DFT results

When interstitial O near the interface of amorphous ZrO2 on amorphous Al2O3 (5.3 Å into the amorphous ZrO2 from interface 1, bonded to 1 O + 2 Zr at charge +2, bonded to 3 Zr at charge -2) is calculated with HSE (remark: one site in one model; not converged with the cell's size; its depth differs with its charge; this method missed its lab check), the (0/-2) charge transition level above the VBM of amorphous ZrO2 is 1.72 eV, the thermodynamic transition level (0/-2), energy below the conduction band minimum of amorphous ZrO2 is 3.35 eV, the (0/-2) charge transition level above the VBM of amorphous Al2O3 is 1.74 eV and the thermodynamic transition level (0/-2), energy below the conduction band minimum of amorphous Al2O3 is 3.70 eV.